formula; case; functional; remark; result
bare ruthenium(0001); "reaction Ru(EtCp)2 → C14H17Ru* + H* (by C-H scission; Ru(EtCp)2 = bis(ethylcyclopentadienyl)ruthenium) at a full inhibitor layer of phenol (bound by phenol → C6H5O* + ½ H2; 2.5 per nm²), less one molecule per cell,, 1.57 nm² periodic slab model"; rev-vdW-DF2//r2SCAN+rVV10; not checked against measurements; ΔE_rxn (separated reactants → adsorbed products) -1.32 eV
bare platinum(111); "reaction C4H7O* → C4H6O + H* at a full inhibitor layer of butanal (bound by butanal → C4H7O* + ½ H2; 5.4 per nm²), 1.67 nm² periodic slab model"; optB88-vdW//r2SCAN+rVV10; "r2SCAN+rVV10 missed its lab check on layers' densities and losses; other bonds change too; the reference surface relaxed to a lower form"; "reaction energy ΔE, products fully separated 2.08 eV; desorption energy of the gaseous by-product 1.61 eV"
OH-terminated amorphous HfO2 (6.7 OH nm⁻²); "reaction [C4H9S]* + Y(MeCp)3 → MeCp* + [C4H9S]Y(MeCp)2 (Y(MeCp)3 = tris(methylcyclopentadienyl)yttrium) at a full inhibitor layer of butanethiol (bound by BuSH + OH* → C4H9S* + H2O; 3.3 per nm²), less one molecule per cell,, 1.19 nm² periodic slab model"; HSE06-D3(BJ)//r2SCAN+rVV10; "not checked against measurements; one patch of a glass that a learned potential made; the separated products may be too high"; reaction energy from the separated reactants to the separated products 1.92 eV
hydroxylated wurtzite ZnO(0001) (5.6 bridging OH/nm²); "reaction [C4H9S]* + HfCl4 → Cl* + [C4H9S]HfCl3 at a full inhibitor layer of butanethiol (bound by BuSH + OH* → C4H9S* + H2O; 5.5 per nm²), less one molecule per cell,, 1.44 nm² periodic slab model"; ωB97M-V//r2SCAN+rVV10; "not checked against measurements; other bonds change too; the polar slab has an unscreened field"; reaction energy from the separated reactants to the separated products 1.34 eV
a-MoO3 with 4.1 OH/nm² (Mo native oxide model); reaction O-H* + Ru(PhEt)(Et-chd) → O-Ru(Et-chd)(PhEt·H)* (Ru(PhEt)(Et-chd) = (1-ethyl-1,4-cyclohexadiene)(ethylbenzene)ruthenium), 1.46 nm² periodic slab model; rev-vdW-DF2//r2SCAN+rVV10; "not checked against measurements; one patch of a glass that a learned potential made"; ΔE_rxn (separated reactants → adsorbed products) -0.95 eV
4H-SiC(0001), with one H on each top Si atom; reaction Ru(tmm)(CO)3 → Ru(tmm)(CO)2* + CO (Ru(tmm)(CO)3 = tricarbonyl(trimethylenemethane)ruthenium), 0.98 nm² cell; rev-vdW-DF2//r2SCAN+rVV10; "not checked against measurements; on the hexagonally stacked one of this polytype's two terraces"; "ΔE_rxn (separated reactants → adsorbed products) 1.04 eV; reaction energy from the separated reactants to the separated products 1.18 eV; desorption energy of the gaseous by-product 0.14 eV"
amorphous SiO2 functionalized with 4.1 Si-CH3 groups per square nanometer; "reaction Hf(NEtMe)4 → Hf(NEtMe)3* + NEtMe* (opening one of the surface's Si-O bonds; Hf(NEtMe)4 = tetrakis(ethylmethylamido)hafnium), 1.45 nm² periodic slab model"; rev-vdW-DF2//r2SCAN+rVV10; "not checked against measurements; may include the release of crowding strain; one patch of a glass that a learned potential made; the slab may have a lower form"; energy of the adsorbed products relative to the separated reactants, with surface annealing -0.38 eV
pristine TiN(100); "reaction [C2H5S]* + MoCl5 → Cl* + [C2H5S]MoCl4* at a full inhibitor layer of diethyl disulfide (bound by Et2S2 → 2 C2H5S*; 2.8 per nm²), 1.78 nm² periodic slab model"; r2SCAN+rVV10; not checked against measurements; ΔE_rxn (separated reactants → adsorbed products) -1.57 eV
hydroxylated rutile SnO2(110), with 4.7 terminal OH and 4.7 bridging OH per nm²; "reaction O-[C3H9Si]* + Ru(EtCp)2 → O-Ru(EtCp)* + [C3H9Si]EtCp (Ru(EtCp)2 = bis(ethylcyclopentadienyl)ruthenium) at a full inhibitor layer of (dimethylamino)trimethylsilane (bound by SiMe3(NMe2) + H* → SiC3H9* + C2H7N; 2.3 per nm²), less one molecule per cell,, 1.29 nm² cell"; rev-vdW-DF2//r2SCAN+rVV10; "not checked against measurements; a product has no bond to the surface, and might desorb; may be too low, as electrons probably enter the slab's coarsely sampled conduction band; other bonds change too; sensitive to the slab's thickness"; reaction energy from the separated reactants to the separated products 3.86 eV
W native oxide, modeled as a-WO3 with 4.1 OH/nm²; reaction Mo(cht)(CO)3 → Mo(cht)(CO)2* + CO (Mo(cht)(CO)3 = tricarbonyl(cycloheptatriene)molybdenum), 1.46 nm² periodic slab model; optB88-vdW//r2SCAN+rVV10; "not checked against measurements; one patch of a glass that a learned potential made"; "reaction energy from the separated reactants to the separated products 0.44 eV; ΔE, separated reactants → separated products, annealed surface 0.31 eV"
Si0.5Ge0.5(100) surface in which each Si–Ge dimer has OH on Si and H on Ge, with the OH alternating between the two sides of the row; reaction O-H* + MoO2Cl2 → O-MoO2Cl* + HCl, 1.22 nm² periodic slab model; rev-vdW-DF2//r2SCAN+rVV10; "not checked against measurements; one random arrangement of the alloy"; "ΔE_rxn (separated reactants → adsorbed products) -0.46 eV; reaction energy from the separated reactants to the separated products -0.37 eV; desorption energy of the gaseous by-product 0.09 eV"
bare NiSi(010) slab cut from the Pnma cell with b as its shortest edge; "reaction [C4H9S]* + MoO2Cl2 → Cl* + [C4H9S]MoO2Cl at a full inhibitor layer of butanethiol (bound by BuSH → C4H9S* + H*; 4.4 per nm²), less one molecule per cell,, 1.13 nm² periodic slab model"; rev-vdW-DF2//r2SCAN+rVV10; "not checked against measurements; other bonds change too; the reference layer relaxed to a lower form; the slab has a lower form"; "ΔE_rxn (separated reactants → adsorbed products) -0.42 eV; reaction energy from the separated reactants to the separated products 0.29 eV"
bare molybdenum(110); "reaction [C5H4N]* + MoF6 → F* + [C5H4N]MoF5* at a full inhibitor layer of pyridine (bound by pyridine → C5H4N* + ½ H2; 4.6 per nm²), 1.54 nm² periodic slab model"; optB88-vdW//r2SCAN+rVV10; not checked against measurements; ΔE_rxn (separated reactants → adsorbed products) -1.11 eV
bare WC(0001), ending in W; "reaction Hf(NEtMe)4 → C12H31HfN4* + H* (by C-H scission; Hf(NEtMe)4 = tetrakis(ethylmethylamido)hafnium), 0.88 nm² cell"; r2SCAN+rVV10; not checked against measurements; energy of the adsorbed products relative to the separated reactants, with surface annealing -4.57 eV
tungsten (110) surface with an ordered (2×1) oxygen adlayer in three-fold hollows at half-monolayer coverage; reaction MoOCl4 → MoOCl3* + Cl*, 1.13 nm² periodic slab model; rev-vdW-DF2//r2SCAN+rVV10; "not checked against measurements; a structure isn't fully relaxed"; ΔE_rxn (separated reactants → adsorbed products) -3.43 eV
Cu2O(100) with 5.6 bridging OH per nm² (a model of copper's native oxide), carrying the product of O-H* + Mo(NMe2)4 → O-Mo(NMe2)3* + HNMe2; reaction Mo(NMe2)3* + H2 → MoH(NMe2)2* + HNMe2, 1.43 nm² periodic slab model; rev-vdW-DF2//r2SCAN+rVV10; not checked against measurements; ΔE_rxn (separated reactants → adsorbed products) 0.07 eV